formula  system  method  remark  result
non-crystalline In-Zn oxide of metal composition In:Zn = 5:1  O atom (bonded to 3 In; to 4 In without the defect; 3.05 Å from the defect) at an O vacancy (charge +2; the missing O was bonded to 1 In and 2 Zn; nearest metals In at 2.2 Å, Zn at 2.3 Å, Zn at 2.5 Å, In at 3.2 Å and In at 3.7 Å)  DFT (r2SCAN)  not checked against measurements; a learned potential made the glass; without the cell's charged background, about 0.2 eV higher per unit of positive charge; with the core hole its sign may differ  initial-state O 1s core-level shift (CLS) from the mean O binding energy in the defect-free film 0.48 eV; initial-state O 1s core-level shift (CLS) from the same atom's binding energy in the pristine structure 0.19 eV
non-crystalline In-Zn oxide of metal composition In:Zn = 1:1  O atom (bonded to 1 In and 3 Zn; 3.21 Å from the defect) at an O vacancy holding one H (charge +1; as H on metal; the missing O was bonded to 2 In and 2 Zn; nearest metals Zn at 1.9 Å, In at 2.1 Å, In at 2.2 Å, Zn at 2.3 Å and Zn at 3.0 Å)  DFT (r2SCAN)  not checked against measurements; a learned potential made the glass; without the cell's charged background, about 0.2 eV higher per unit of positive charge; with the core hole its sign may differ  initial-state O 1s core-level shift (CLS) from the mean O binding energy in the defect-free film 0.26 eV; initial-state O 1s core-level shift (CLS) from the same atom's binding energy in the pristine structure -0.08 eV
non-crystalline Ga-Zn oxide of metal composition Ga:Zn = 1:5  O atom (bonded to 4 Zn; 3.99 Å from the defect) at an O vacancy (charge +2; the missing O was bonded to 2 Ga and 1 Zn; nearest metals Ga at 1.9 Å, Zn at 2.2 Å, Zn at 3.3 Å, Zn at 3.5 Å and Zn at 3.5 Å)  DFT (r2SCAN)  not checked against measurements; a learned potential made the glass; includes a lasting rearrangement of the glass; without the cell's charged background, about 0.2 eV higher per unit of positive charge; with the core hole its sign may differ  initial-state O 1s core-level shift (CLS) from the mean O binding energy in the defect-free film 0.00 eV; initial-state O 1s core-level shift (CLS) from the same atom's binding energy in the pristine structure 0.05 eV
non-crystalline Ga-Zn oxide of metal composition Ga:Zn = 1:1  O atom (neighbours Ga at 1.84 Å (which has 4 O), Zn at 1.93 Å (4 O), Zn at 2.12 Å (4 O), Zn at 2.20 Å (4 O)), quenched structure 8, no defects  DFT (r2SCAN)  not checked against measurements; a learned potential made the glass  initial-state O 1s core-level shift (CLS) from the mean O binding energy in the defect-free film 0.35 eV
non-crystalline In-Ga oxide of metal composition In:Ga = 1:5  O atom (bonded to 3 Ga; to 4 Ga without the defect; 2.50 Å from the defect) at an O vacancy holding one H (charge -1; as H on metal; the missing O was bonded to 3 Ga; nearest metals Ga at 1.4 Å, Ga at 1.9 Å, Ga at 2.0 Å, Ga at 3.2 Å and Ga at 3.5 Å)  DFT (r2SCAN)  not checked against measurements; a learned potential made the glass; metals trap two of the electrons, and in HSE06 such forms are almost never as stable as charge +1; without the cell's charged background, about 0.2 eV higher per unit of positive charge; with the core hole its sign may differ  initial-state O 1s core-level shift (CLS) from the mean O binding energy in the defect-free film -0.17 eV; initial-state O 1s core-level shift (CLS) from the same atom's binding energy in the pristine structure -0.24 eV
non-crystalline In-Zn oxide of metal composition In:Zn = 1:2  O atom (bonded to 3 In and 1 Zn; 2.70 Å from the defect) at interstitial H (charge -1; as H on metal; nearest metals Zn at 1.8 Å, In at 2.0 Å, In at 2.1 Å, Zn at 2.9 Å and Zn at 2.9 Å)  DFT (r2SCAN)  not checked against measurements; a learned potential made the glass; usually not the lowest form at this charge; includes a lasting rearrangement of the glass; without the cell's charged background, about 0.2 eV higher per unit of positive charge; with the core hole its sign may differ  initial-state O 1s core-level shift (CLS) from the mean O binding energy in the defect-free film -0.32 eV; initial-state O 1s core-level shift (CLS) from the same atom's binding energy in the pristine structure 0.09 eV
amorphous In-Ga-Zn-O (In:Ga:Zn = 1:2:1)  O atom (bonded to 2 Ga and 1 Zn; 2.91 Å from the defect) at interstitial H (charge -1; as H on metal; nearest metals Ga at 1.6 Å, Zn at 2.2 Å, Zn at 2.6 Å, Ga at 3.1 Å and Ga at 3.2 Å)  DFT (r2SCAN)  not checked against measurements; a learned potential made the glass; usually not the lowest form at this charge; includes a lasting rearrangement of the glass; without the cell's charged background, about 0.2 eV higher per unit of positive charge; with the core hole its sign may differ  initial-state O 1s core-level shift (CLS) from the mean O binding energy in the defect-free film -0.42 eV; initial-state O 1s core-level shift (CLS) from the same atom's binding energy in the pristine structure -0.05 eV
amorphous In-Ga-Zn-O (In:Ga:Zn = 2:1:2)  O atom (bonded to 2 In and 1 Zn; to 3 In and 1 Zn without the defect; 1.78 Å from the defect) at interstitial H (charge +1; as a hydroxyl; nearest metals Zn at 2.5 Å, In at 2.7 Å, Zn at 2.7 Å, In at 2.8 Å and In at 3.5 Å)  DFT (r2SCAN)  not checked against measurements; a learned potential made the glass; includes a lasting rearrangement of the glass; without the cell's charged background, about 0.2 eV higher per unit of positive charge; with the core hole its sign may differ  initial-state O 1s core-level shift (CLS) from the mean O binding energy in the defect-free film 0.09 eV; initial-state O 1s core-level shift (CLS) from the same atom's binding energy in the pristine structure -0.32 eV
non-crystalline In-Ga oxide of metal composition In:Ga = 1:1  O atom (bonded to 2 In and 1 Ga; 2.60 Å from the defect) at an O vacancy with one H 3.0 Å away (charge +1; as H on metal; the missing O was bonded to 2 In and 2 Ga; the metals nearest to the vacant site are In at 2.2 Å, Ga at 2.4 Å, Ga at 2.4 Å, In at 2.8 Å and Ga at 3.4 Å)  DFT (r2SCAN)  not checked against measurements; a learned potential made the glass; without the cell's charged background, about 0.2 eV higher per unit of positive charge; with the core hole its sign may differ  initial-state O 1s core-level shift (CLS) from the mean O binding energy in the defect-free film -0.29 eV; initial-state O 1s core-level shift (CLS) from the same atom's binding energy in the pristine structure -0.14 eV
In₂O₃ in the amorphous phase  O atom (bonded to 4 In; 3.22 Å from the defect) at an O vacancy (charge +2; the missing O was bonded to 4 In; nearest metals In at 2.5 Å, In at 2.5 Å, In at 2.5 Å, In at 2.7 Å and In at 3.5 Å)  DFT (r2SCAN)  not checked against measurements; a learned potential made the glass; without the cell's charged background, about 0.2 eV higher per unit of positive charge; with the core hole its sign may differ  initial-state O 1s core-level shift (CLS) from the mean O binding energy in the defect-free film 0.16 eV; initial-state O 1s core-level shift (CLS) from the same atom's binding energy in the pristine structure 0.23 eV
non-crystalline Ga-Zn oxide of metal composition Ga:Zn = 5:1  O atom (bonded to 3 Ga; 3.53 Å from the defect) at an O vacancy (charge +2; the missing O was bonded to 3 Ga; nearest metals Ga at 1.9 Å, Ga at 2.2 Å, Ga at 2.3 Å, Ga at 3.0 Å and Ga at 3.5 Å)  DFT (r2SCAN)  not checked against measurements; a learned potential made the glass; without the cell's charged background, about 0.2 eV higher per unit of positive charge; with the core hole its sign may differ  initial-state O 1s core-level shift (CLS) from the mean O binding energy in the defect-free film -0.16 eV; initial-state O 1s core-level shift (CLS) from the same atom's binding energy in the pristine structure 0.08 eV
amorphous In-Ga-Zn-O (In:Ga:Zn = 3:2:1)  O atom (bonded to 1 In, 2 Ga and 1 Zn; 2.93 Å from the defect) at interstitial H (charge -1; as H on metal; nearest metals In at 1.8 Å, Ga at 2.0 Å, Zn at 2.0 Å, Ga at 2.8 Å and Ga at 3.1 Å)  DFT (r2SCAN)  not checked against measurements; a learned potential made the glass; usually not the lowest form at this charge; without the cell's charged background, about 0.2 eV higher per unit of positive charge; with the core hole its sign may differ  initial-state O 1s core-level shift (CLS) from the mean O binding energy in the defect-free film 0.10 eV; initial-state O 1s core-level shift (CLS) from the same atom's binding energy in the pristine structure 0.19 eV